{"formula": "Mg2FeRuO6", "sg": "R3", "case": "at 600 K", "xc": "r²SCAN+U", "3rd-order/2nd-order force ratio in percent for thermal displacements with classical statistics": 21, "% of heat-carrying phonon scattering from 4ph processes": 8, "percentage contribution of tunneling to thermal conductivity": 10}
{"formula": "Ba2NbN3", "sg": "C2/c", "case": "at 300 K", "xc": "r²SCAN", "3rd-order/2nd-order force ratio in percent for thermal displacements with classical statistics": 15, "% of heat-carrying phonon scattering from 4ph processes": 9, "percentage contribution of tunneling to thermal conductivity": 17}
{"formula": "Lu1 O3 Ti1", "sg": "No. 62", "case": "at T = 300 K", "xc": "r²SCAN+U", "3rd-order/2nd-order force ratio in percent for thermal displacements with classical statistics": 14, "% of heat-carrying phonon scattering from 4ph processes": 10, "percentage contribution of tunneling to thermal conductivity": 11}
{"formula": "orthorhombic dysprosium ferrite", "case": "at T = 600 K", "xc": "r²SCAN+U", "3rd-order/2nd-order force ratio in percent for thermal displacements with classical statistics": 20, "% of heat-carrying phonon scattering from 4ph processes": 15, "percentage contribution of tunneling to thermal conductivity": 23}
{"formula": "CdAlIO6", "sg": "P-31c", "case": "at 300 K", "xc": "r²SCAN", "3rd-order/2nd-order force ratio in percent for thermal displacements with classical statistics": 12, "% of heat-carrying phonon scattering from 4ph processes": 6, "percentage contribution of tunneling to thermal conductivity": 3}
{"formula": "Cs3 In1 S3", "sg": "No. 12", "case": "at T = 300 K", "xc": "r²SCAN+rVV10", "3rd-order/2nd-order force ratio in percent for thermal displacements with classical statistics": 24, "% of heat-carrying phonon scattering from 4ph processes": 13, "percentage contribution of tunneling to thermal conductivity": 21}
{"formula": "HfTiO4", "sg": "P21212", "case": "at 600 K", "xc": "r²SCAN", "3rd-order/2nd-order force ratio in percent for thermal displacements with classical statistics": 20, "% of heat-carrying phonon scattering from 4ph processes": 14, "percentage contribution of tunneling to thermal conductivity": 31}
{"formula": "Ir1 Nb1 S4", "sg": "No. 31", "case": "at T = 600 K", "xc": "r²SCAN+rVV10", "3rd-order/2nd-order force ratio in percent for thermal displacements with classical statistics": 20, "% of heat-carrying phonon scattering from 4ph processes": 5, "percentage contribution of tunneling to thermal conductivity": 3}
{"formula": "rhombohedral trinickel carbide", "case": "at T = 600 K", "xc": "r²SCAN", "3rd-order/2nd-order force ratio in percent for thermal displacements with classical statistics": 29, "% of heat-carrying phonon scattering from 4ph processes": 24, "percentage contribution of tunneling to thermal conductivity": 13}
{"formula": "Zn2Cr3O8", "sg": "P63mc", "case": "at 300 K", "xc": "r²SCAN+U", "3rd-order/2nd-order force ratio in percent for thermal displacements with classical statistics": 15, "% of heat-carrying phonon scattering from 4ph processes": 5, "percentage contribution of tunneling to thermal conductivity": 6}
{"formula": "Ag1 B1 O4 Si1", "sg": "No. 82", "case": "at T = 600 K", "xc": "r²SCAN", "3rd-order/2nd-order force ratio in percent for thermal displacements with classical statistics": 19, "% of heat-carrying phonon scattering from 4ph processes": 16, "percentage contribution of tunneling to thermal conductivity": 14}
{"formula": "NiPt2Se6", "sg": "C2/m", "case": "at 300 K", "xc": "r²SCAN+rVV10", "3rd-order/2nd-order force ratio in percent for thermal displacements with classical statistics": 16, "% of heat-carrying phonon scattering from 4ph processes": 6, "percentage contribution of tunneling to thermal conductivity": 0.00}
{"formula": "F1 Ho1 Mo1 O4", "sg": "No. 14", "case": "at T = 600 K", "xc": "r²SCAN", "3rd-order/2nd-order force ratio in percent for thermal displacements with classical statistics": 20, "% of heat-carrying phonon scattering from 4ph processes": 25, "percentage contribution of tunneling to thermal conductivity": 33}
{"formula": "cadmium monoxide", "sg": "No. 194", "case": "at T = 300 K", "xc": "r²SCAN", "3rd-order/2nd-order force ratio in percent for thermal displacements with classical statistics": 23, "% of heat-carrying phonon scattering from 4ph processes": 12, "percentage contribution of tunneling to thermal conductivity": 1}
{"formula": "Mn1 S3 Zn2", "sg": "No. 9", "case": "at T = 300 K", "xc": "r²SCAN", "3rd-order/2nd-order force ratio in percent for thermal displacements with classical statistics": 21, "% of heat-carrying phonon scattering from 4ph processes": 22}
{"formula": "Ca1 Cr2 Se4", "sg": "No. 10", "case": "at T = 300 K", "xc": "r²SCAN", "3rd-order/2nd-order force ratio in percent for thermal displacements with classical statistics": 17, "% of heat-carrying phonon scattering from 4ph processes": 6, "percentage contribution of tunneling to thermal conductivity": 2}
{"formula": "spinel MnIn2O4", "case": "at T = 300 K", "xc": "r²SCAN+U", "3rd-order/2nd-order force ratio in percent for thermal displacements with classical statistics": 18, "% of heat-carrying phonon scattering from 4ph processes": 5, "percentage contribution of tunneling to thermal conductivity": 2}
{"formula": "β-lanthanum pentaborate", "case": "at T = 600 K", "xc": "r²SCAN", "3rd-order/2nd-order force ratio in percent for thermal displacements with classical statistics": 16, "% of heat-carrying phonon scattering from 4ph processes": 12, "percentage contribution of tunneling to thermal conductivity": 31}
{"formula": "Ni9 O10 Zn1", "sg": "No. 2", "case": "at T = 300 K", "xc": "r²SCAN+U", "3rd-order/2nd-order force ratio in percent for thermal displacements with classical statistics": 17, "% of heat-carrying phonon scattering from 4ph processes": 6}
{"formula": "Al1 Ca1 H1 Si1", "sg": "No. 156", "case": "at T = 300 K", "xc": "r²SCAN", "3rd-order/2nd-order force ratio in percent for thermal displacements with classical statistics": 19, "% of heat-carrying phonon scattering from 4ph processes": 14, "percentage contribution of tunneling to thermal conductivity": 1}
{"formula": "Cr3 Mg2 Ni1 S8", "sg": "No. 166", "case": "at T = 600 K", "xc": "r²SCAN", "3rd-order/2nd-order force ratio in percent for thermal displacements with classical statistics": 24, "% of heat-carrying phonon scattering from 4ph processes": 14, "percentage contribution of tunneling to thermal conductivity": 15}
{"formula": "ordered WSe1.5S0.5", "sg": "No. 187", "case": "at T = 600 K", "xc": "r²SCAN+rVV10", "3rd-order/2nd-order force ratio in percent for thermal displacements with classical statistics": 17, "% of heat-carrying phonon scattering from 4ph processes": 6, "percentage contribution of tunneling to thermal conductivity": 0.00}
{"formula": "Os1 Sb1 Se1", "sg": "No. 14", "case": "at T = 600 K", "xc": "r²SCAN", "3rd-order/2nd-order force ratio in percent for thermal displacements with classical statistics": 16, "% of heat-carrying phonon scattering from 4ph processes": 5, "percentage contribution of tunneling to thermal conductivity": 1}
{"formula": "Al1 Si1 Te3", "sg": "No. 162", "case": "at T = 300 K", "xc": "r²SCAN+rVV10", "3rd-order/2nd-order force ratio in percent for thermal displacements with classical statistics": 17, "% of heat-carrying phonon scattering from 4ph processes": 7, "percentage contribution of tunneling to thermal conductivity": 3}
{"formula": "Fe1 In2 Se3 Te1", "sg": "No. 1", "case": "at T = 300 K", "xc": "r²SCAN+rVV10", "3rd-order/2nd-order force ratio in percent for thermal displacements with classical statistics": 21, "% of heat-carrying phonon scattering from 4ph processes": 11, "percentage contribution of tunneling to thermal conductivity": 2}
{"formula": "Zn2(AsO4)(OH)", "sg": "P-1", "case": "at 300 K", "xc": "r²SCAN", "3rd-order/2nd-order force ratio in percent for thermal displacements with classical statistics": 18, "% of heat-carrying phonon scattering from 4ph processes": 11, "percentage contribution of tunneling to thermal conductivity": 13}
{"formula": "aragonite-type praseodymium orthoborate", "case": "at T = 600 K", "xc": "r²SCAN", "3rd-order/2nd-order force ratio in percent for thermal displacements with classical statistics": 19, "% of heat-carrying phonon scattering from 4ph processes": 12, "percentage contribution of tunneling to thermal conductivity": 20}
{"formula": "AgCuScF6", "sg": "C2/c", "case": "at 300 K", "xc": "r²SCAN", "3rd-order/2nd-order force ratio in percent for thermal displacements with classical statistics": 24, "% of heat-carrying phonon scattering from 4ph processes": 21, "percentage contribution of tunneling to thermal conductivity": 40}
{"formula": "As1 S3 Sc1", "sg": "No. 62", "case": "at T = 600 K", "xc": "r²SCAN+rVV10", "3rd-order/2nd-order force ratio in percent for thermal displacements with classical statistics": 26, "% of heat-carrying phonon scattering from 4ph processes": 12, "percentage contribution of tunneling to thermal conductivity": 13}
{"formula": "Pr4Si3S12", "sg": "R3c", "case": "at 600 K", "xc": "r²SCAN", "3rd-order/2nd-order force ratio in percent for thermal displacements with classical statistics": 22, "% of heat-carrying phonon scattering from 4ph processes": 29, "percentage contribution of tunneling to thermal conductivity": 67}
{"formula": "Nowotny–Juza LiCdAs", "case": "at T = 300 K", "xc": "r²SCAN", "3rd-order/2nd-order force ratio in percent for thermal displacements with classical statistics": 25, "% of heat-carrying phonon scattering from 4ph processes": 21, "percentage contribution of tunneling to thermal conductivity": 1}
{"formula": "Ag1 Co1 F6", "sg": "No. 2", "case": "at T = 300 K", "xc": "r²SCAN+U+rVV10", "3rd-order/2nd-order force ratio in percent for thermal displacements with classical statistics": 20, "% of heat-carrying phonon scattering from 4ph processes": 14, "percentage contribution of tunneling to thermal conductivity": 8}